Computed values

1. wurtzite CdSe in P63mc: r2SCAN+rVV10 density-of-states mass of conduction electrons 0.10 mₑ, effective density of states at the conduction band edge at 300 K 8e+17 cm⁻³, E_CB2 − E_CB1 1.45 eV, hole effective mass m_h* 1.1 mₑ, m*_DOS,h 1.7 mₑ, effective valence band density of states (300 K) 5.5e+19 cm⁻³; vs experiment: hole mass 0.6 m_e
2. HfRh4Si2 in Pnma: DFT-r2SCAN nearest-neighbour Rh–Si distance 2.31 Å, nearest-neighbour Hf–Rh distance 2.65 Å
3. AgPd2(PO4)2 in Fddd: DFT-HSE06 theoretical E_g^dir 0.14 eV
4. Sc4CON2 in I4/mmm: DFT-r2SCAN optical absorption per unit volume of a small spherical particle in water between 400 and 700 nm 11 μm²/μm³, optical absorption per unit volume of a small spherical particle in water between 700 and 1350 nm 4.2 μm²/μm³
5. Cu6TiMoSe8 in P-42m: DFT-r2SCAN real part of the relative permittivity at 633 nm 8.7, imaginary permittivity ε″ at 633 nm 4.1
6. ZrMn2CP in Cmcm: DFT-r2SCAN DOS at E_F 0.50 per eV per atom
7. MgCrRh6 in P4/mmm: DFT-r2SCAN heat of formation -0.18 eV atom⁻¹
8. Cs2Li3I5 in C2/m: r2SCAN+rVV10 hole mass 4° off the c-axis 0.59 mₑ, effective mass of holes in the plane normal to that direction 3.4 mₑ
9. Ca2Au6Ge3 in P-62m: DFT-r2SCAN bare Drude plasma energy 3.94 eV, lowest principal unscreened plasma frequency 3.00 eV, energy of the lowest plasmon mode 11.44 eV, localized surface plasmon resonance quality factor −ε_1/ε_2 at 633 nm 0.31, solar energy absorption of an opaque layer 37 %, luminous transmittance T_lum for a 10 nm thin film 27 %
10. CsNaZrCl6 in P-31c: r2SCAN+rVV10 density-of-states mass of conduction electrons 13 mₑ, effective density of states at the conduction band edge at 300 K 1.2e+21 cm⁻³, E_CB2 − E_CB1 0.00 eV, hole effective mass m_h* 25 mₑ, m*_DOS,h 23 mₑ, effective valence band density of states (300 K) 2.7e+21 cm⁻³
11. Sc2PtSi3 in Fmmm: DFT-r2SCAN imaginary part of the interband dielectric function at 3 eV 15, imaginary part of the interband dielectric function at 5 eV 10
12. Ba2ZnBiAs in P21/m: r2SCAN+rVV10 shear modulus G 16.3 GPa, elastic modulus (E) 41.4 GPa, negative ratio of transverse to axial strain 0.27, ρ_calc 5.83 g/cm³, hydrostatic bulk modulus 29.1 GPa, universal anisotropy index A^U 0.88